When the etch step (*O)HfF3 + HCl(g) → *OH + HfClF3(g) (HCl breaking the last Hf-O back bond; once the site has reacted with 2 HF; Hf in place of the reacting Si atom; the site also has a dative bond to *OH) on α-cristobalite SiO₂(101) at a single-silanol coverage of 4.9 groups/nm² (lateral cell size: 1.63 nm²) is calculated with HSE06-D3(BJ)//r²SCAN+rVV10 (remark: not checked against measurements; the reference surface relaxed to a lower form), the adsorption energy of the pre-reaction complex (negative if exothermic) is -0.26 eV, the relative energy of the separated products (separated reactants = 0) is 1.09 eV and the overall reaction energy at the best site identified (reactants and products both separated) is 1.00 eV. We ran PBE0-D3(BJ)//ωB97X-D3(BJ) on the gas-phase dissociative electron attachment e⁻ + Sc(vinyl)Cl2 → Sc(vinyl)Cl⁻ + Cl (remark: not checked against measurements) and found that its 0 K thermochemical limit for the reaction is 4.34 eV. We ran RPBE at r²SCAN's lattice on a vacancy–H defect pair (V_Al–Hᵢ) in alpha-aluminium oxide (charge -2, C1 symmetry, local vibrational mode: the highest of 3, mainly a stretch of O-H) and found that its ν_harm is 3290 1/cm. When vacancy-compensated Si-doped zinc-blende Al₀.₇₅Sc₀.₂₅N (Si on 18.8% and vacancies on 6.25% of cation sites) (zero external stress, random alloy modelled by one Al₂₄Sc₁₂Si₉N₄₈ SQS) is calculated with HSE06 on r²SCAN+rVV10 geometries (remark: not checked against measurements), the ΔE vs. wurtzite (B4) is 71.1 meV per formula unit. We ran HSE06 (relaxed in HSE06) on an O vacancy in amorphous In-Ga-Zn oxide (In:Ga:Zn = 1:1:4) (156-atom sample no. 2) (remark: a learned potential made the glass; not checked against measurements; corrected for the glass's own relaxation) and found that its macroscopic migration barrier, highest saddle on the easiest long-range path minus deepest-site energy, q = +2 is 1.58 eV. We ran HSE06 on r²SCAN geometries on an O atom (neighbours Ga at 1.85 Å (which has 3 O), In at 2.05 Å (5 O), In at 2.15 Å (5 O); 2.79 Å from the defect) at an O vacancy (charge +1; the missing O was bonded to 1 Ga and 3 Zn; nearest metals Ga at 1.8 Å, Zn at 2.5 Å, Zn at 2.5 Å, Zn at 2.7 Å and Zn at 3.7 Å) in reduced-density amorphous InGaZnO₄ (ρ = 5.24 g cm⁻³) (remark: a learned potential made the glass; this form is never the stable one in HSE06) and found that its s-projected atomic spin population (PAW sphere) is 0.008 electrons and its p-orbital spin population in the atom's PAW sphere is 0.063 electrons. When CpH adsorbed on Al-terminated γ-TiAl(110) is calculated with r²SCAN+rVV10//rev-vdW-DF2 (remark: the same calculation in rev-vdW-DF2 missed its lab check on binding energies; the slab's lower magnetic state isn't used), the adsorption free energy in the harmonic approximation at 200 °C and 10 Pa is 0.59 eV, the adsorption free energy in the harmonic approximation at 300 °C and 10 Pa is 0.85 eV and the adsorption free energy in the harmonic approximation at 400 °C and 10 Pa is 1.10 eV. We ran transition-state theory on r²SCAN+rVV10 (no better than guessing on published processes) on the initial uptake of bis(ethylcyclopentadienyl)ruthenium after the inhibitor (dimethylamino)trimethylsilane (100 Pa; a layer with a one-molecule gap in each cell wherever it stays, which leaves SiOCH with none) on native copper oxide, modeled as Cu₂O(100) with 5.6 bridging OH groups per nm², versus SiOCH, modeled as methylated amorphous SiO₂ with 2.8 Si-CH₃ and 1.4 OH groups per nm² (at 10 Pa precursor) (remark: this method missed its lab check on sticking probabilities; first steps on ideal surfaces, not a film's selectivity; one patch of a glass that a learned potential made; the limits are for a further step that takes 1 s or no time; the slab may have a lower form; this approach missed its lab check on selectivity; uptake on SiOCH may be too high; uptake on oxidised Cu is rough) and found that its lower-bound log₁₀ uptake-rate ratio, oxidised Cu/SiOCH, at 150 °C is 3.5 and its upper limit of log10 of the uptake rate on oxidized Cu over that on SiOCH at 150 °C is 7.4. When gaseous Nb(NtBu)(OH)3 (name: (tert-butylimido)trihydroxoniobium) is calculated with ωB97X-D3(BJ), the charge on the Nb atom from Hirshfeld population analysis (HPA) is 0.91 e, the Hirshfeld partial charge of the tert-butylimido (NtBu) ligand is -0.27 e and the Hirshfeld charge per hydroxo ligand is -0.22 e. When O vacancy in amorphous In–Ga–Zn–O with a cation ratio In:Ga:Zn of 4:2:3 (structure 6, 168 atoms per cell) is calculated with HISS (remark: a learned potential made the glass; not checked against measurements; corrected for the glass's own relaxation), the macroscopic migration barrier, highest saddle on the easiest long-range path minus deepest-site energy, q = +2 is 1.20 eV. When the reaction Si-N + HF → Si-F + H-N of one molecule with one Si-N bond in amorphous SiBCN with 8 at.% H (Si₂₈B₂₄N₅₄C₈H₁₀ model) (averaged over 3 representative bonds) is calculated with r²SCAN+rVV10 (remark: this method missed its lab check on reaction energies; the glass is a bond-switching model; this glass's gap and easiest reactions may be those of defects; many such bonds gave no path; at some sites the attacked bond doesn't fully break), the ΔE_rxn (vs. free molecule + empty glass, negative = favourable) is -0.24 eV. We ran r²SCAN on r²SCAN+rVV10 geometries on one CH4 molecule in OSG (SiCOH) with a Si-CH₂-Si to Si-O-Si ratio of 1:3 (Si₃₂C₁₆O₄₈H₃₂ cell) (at the bottleneck of one cell, ring of 8 Si, 3 C and 5 O atoms, centered 1.76 Å from the nearest atom of the unperturbed glass, shortest contact H–H 1.90 Å) (remark: not checked against measurements; the glass is a bond-switching model) and found that its permeation barrier (highest point on the lowest-barrier path through the glass, relative to the free gas) is 0.99 eV and its migration energy Em (deepest site to the peak of the lowest-barrier path across the glass) is 1.09 eV. We ran rev-vdW-DF2 on the cleavage of adsorbed SiF₂I into adsorbed SiF₂ and one I adatom on the Si-terminated (021) face of TiSi₂ in the C49 structure (lattice constants ordered a < c < b) (remark: this method missed its lab check; a pose with a barely broken bond is lower; the surface itself rearranges; an earlier saddle may be higher) and found that its activation energy from the adsorbed reactant is 0.00 eV. We ran ωB97M-V//ωB97X-D3(BJ) on gaseous Ir(O2CH) (name: (formato)iridium) (remark: a ground state's spin is unsure) and found that its energy of the relaxed cation relative to the cation at the neutral geometry is -0.62 eV and its anion energy change on relaxation from the neutral geometry (with rearrangement) is -0.39 eV. We ran PBEsol on the Σ7 (321)[-111] symmetric tilt grain boundary in bcc Mo (tension normal to the boundary at 0 K, lateral lattice fixed, 30-site bicrystal, minimum width 2.7 Å, boundary spacing 13 Å, 450 eV cutoff) (remark: not checked against measurements; usually a few % past an instability) and found that its theoretical strength σth (maximum normal stress in tension) is 26.1 GPa. We ran LAK + Landauer transport on the Σ19 (116)[1-10] symmetric tilt grain boundary in fcc Al (remark: the same calculation in r2SCAN missed its lab check; a lower structure may exist) and found that its specific resistance is 0.355 fΩ m², its mean electron reflectivity is 33.7 % and its Landauer conductance per unit area is 0.9480 ×10¹⁵ S/m².